crystal & case & theory & remark & log10 of the uptake rate on Cu(111) over that on SiO2 (150 °C) & log10 of the uptake rate on Cu(111) over that on SiO2 (250 °C) & log10 of the uptake rate on Cu(111) over that on SiO2 (350 °C) \\
\hline
bare Cu(111) surface relative to amorphous SiO$_2$ with 4.1 OH nm⁻² & initial uptake of (cyclopentadienyl)tris(dimethylamido)hafnium after the inhibitor pyrrole (100 Pa; a layer with a one-molecule gap in each cell wherever it stays), P$_{prec}$ = 10 Pa & transition-state theory on optB88-vdW//r2SCAN+rVV10 (no better than guessing on published processes) & r2SCAN+rVV10 missed its lab check on sticking probabilities; first steps on ideal surfaces, not a film's selectivity; one patch of a glass that a learned potential made; the slab has a lower form; this approach missed its lab check on selectivity; uptake on Cu(111) is rough; uptake on SiO2 is rough & -0.1 & -0.8 & -1.6 \\